Simulation summary

crystal; space group; system; theory; result; measured
Rb2Sc6Se6S3; P-31m; -; r2SCAN; "density ρ 3.90 g/cm3; energy above the lowest-energy combination of other phases 51 meV/atom; cohesive energy 4.87 eV per atom; D(EF) 0.30 per eV per atom"; -
orthorhombic O4Ti2Y; No. 63; -; r2SCAN; "density ρ 5.36 g/cm3; energy above the lowest-energy combination of other phases 123 meV/atom; cohesive energy 6.77 eV per atom"; -
orthorhombic Ni7O27Sr14; No. 71; -; r2SCAN; "density ρ 5.54 g/cm3; energy above the lowest-energy combination of other phases 37 meV/atom; cohesive energy 5.03 eV per atom; D(EF) 0.26 per eV per atom"; -
Rb2AgTbCl6; P21/c; no spin; r²SCAN+rVV10; density ρ 3.76 g/cm3; -
tetragonal LaO4U; No. 141; -; r2SCAN; "density ρ 8.83 g/cm3; energy above the lowest-energy combination of other phases 70 meV/atom; cohesive energy 7.14 eV per atom"; -
orthorhombic CHf2Pd; No. 63; -; PBEsol; "density ρ 13.04 g/cm3; energy above the lowest-energy combination of other phases 56 meV/atom; D(EF) 0.50 per eV per atom"; -
cubic Na7O6P; No. 198; -; PBEsol; density ρ 2.55 g/cm3; -
trigonal K2S3Se3W6; No. 147; -; r²SCAN+rVV10; "density ρ 8.22 g/cm3; energy above the lowest-energy combination of other phases 51 meV/atom; cohesive energy 5.62 eV per atom"; -
orthorhombic C4Th3U; No. 65; -; r2SCAN; "density ρ 11.17 g/cm3; energy above the lowest-energy combination of other phases 27 meV/atom; cohesive energy 7.08 eV per atom; D(EF) 0.57 per eV per atom"; -
rhombohedral Co3OPt; No. 166; -; r2SCAN; "density ρ 11.09 g/cm3; energy above the lowest-energy combination of other phases 365 meV/atom; cohesive energy 4.73 eV per atom; D(EF) 0.35 per eV per atom"; -
Cu2Si; I4/mmm; -; r2SCAN; "density ρ 7.13 g/cm3; energy above the lowest-energy combination of other phases 120 meV/atom; cohesive energy 4.10 eV per atom; D(EF) 0.24 per eV per atom"; -
BaPt5Si; P4/mmm; -; r2SCAN; "density ρ 15.04 g/cm3; energy above the lowest-energy combination of other phases 334 meV/atom; cohesive energy 5.42 eV per atom; D(EF) 0.36 per eV per atom"; -
Ac2SbN; P4/nmm; -; r²SCAN+rVV10; "density ρ 8.20 g/cm3; energy above the lowest-energy combination of other phases -62 meV/atom; cohesive energy 5.30 eV per atom"; -
ThNiIrGa2; P4/nmm; -; r2SCAN; "density ρ 11.62 g/cm3; energy above the lowest-energy combination of other phases 57 meV/atom; cohesive energy 5.38 eV per atom; D(EF) 0.77 per eV per atom"; -
rhombohedral BiNaSe2; No. 166; -; r²SCAN+rVV10; "density ρ 6.16 g/cm3; energy above the lowest-energy combination of other phases -77 meV/atom; cohesive energy 3.12 eV per atom"; BiNaSe2 (NaCl type, disordered cations, Fm-3m): density 6.4 g/cm³ (powder, pycnometer)
orthorhombic HfN3Ta; No. 73; -; r2SCAN; "density ρ 11.01 g/cm3; energy above the lowest-energy combination of other phases -32 meV/atom; cohesive energy 7.32 eV per atom"; -
monoclinic CuMgTe3Zn; No. 12; -; r²SCAN+rVV10; "density ρ 5.38 g/cm3; cohesive energy 3.00 eV per atom; D(EF) 0.236 per eV per atom"; -
orthorhombic Ba4C2Hf2O7; No. 51; -; r2SCAN; "density ρ 6.49 g/cm3; cohesive energy 6.53 eV per atom"; -
Ir6ZnAl5; P-3m1; -; r2SCAN; "density ρ 13.98 g/cm3; energy above the lowest-energy combination of other phases -9 meV/atom; cohesive energy 6.13 eV per atom; D(EF) 0.11 per eV per atom"; -
RuZn3; I4/mmm; -; r2SCAN; "density ρ 9.11 g/cm3; energy above the lowest-energy combination of other phases 61 meV/atom; cohesive energy 2.79 eV per atom; D(EF) 0.39 per eV per atom"; -
orthorhombic Al2BCuO6; No. 62; -; r²SCAN+U; "density ρ 4.36 g/cm3; energy above the lowest-energy combination of other phases 81 meV/atom"; -
Y4Os2N; Fd-3m; -; r2SCAN; "density ρ 9.06 g/cm3; energy above the lowest-energy combination of other phases 202 meV/atom; cohesive energy 5.90 eV per atom; D(EF) 0.55 per eV per atom"; -
Ti2CS; P63/mmc; -; r2SCAN; "density ρ 4.66 g/cm3; energy above the lowest-energy combination of other phases -55 meV/atom; cohesive energy 6.41 eV per atom; D(EF) 0.24 per eV per atom"; density 4.644 g/cm³ (Ti4C2S2 type, 298 K, theoretical density)
delafossite CuO2Y; No. 166; -; r²SCAN+U; "density ρ 4.99 g/cm3; energy above the lowest-energy combination of other phases 16 meV/atom"; -
orthorhombic LaTaO4 (lanthanum tantalate); No. 57; -; r2SCAN; "density ρ 7.67 g/cm3; energy above the lowest-energy combination of other phases 19 meV/atom; cohesive energy 7.38 eV per atom"; -
Nb15Mn16Si; Fm-3m; -; r2SCAN; "density ρ 8.53 g/cm3; cohesive energy 4.76 eV per atom; D(EF) 0.25 per eV per atom"; -
orthorhombic O13Ti2W3; No. 20; -; r²SCAN+U; "density ρ 6.07 g/cm3; energy above the lowest-energy combination of other phases 30 meV/atom"; -
orthorhombic La6O6Se3Te2Zn2; No. 44; -; r2SCAN; "density ρ 6.23 g/cm3; energy above the lowest-energy combination of other phases 14 meV/atom; cohesive energy 5.73 eV per atom"; -
Sr3Ta5O15; P4/mbm; -; r2SCAN; "density ρ 7.63 g/cm3; energy above the lowest-energy combination of other phases 32 meV/atom; cohesive energy 7.06 eV per atom; D(EF) 0.11 per eV per atom"; -
(H3O)LiSO4; Pna21; -; r2SCAN; "density ρ 2.05 g/cm3; energy above the lowest-energy combination of other phases 10 meV/atom; cohesive energy 4.03 eV per atom"; -
triclinic Al4BiF30In4Li; No. 2; -; r²SCAN+rVV10; "density ρ 4.66 g/cm3; energy above the lowest-energy combination of other phases 23 meV/atom; cohesive energy 4.56 eV per atom"; -
tetragonal KN6Sr3; No. 129; -; r²SCAN+rVV10; "density ρ 3.36 g/cm3; energy above the lowest-energy combination of other phases 42 meV/atom; cohesive energy 4.17 eV per atom; D(EF) 0.30 per eV per atom"; -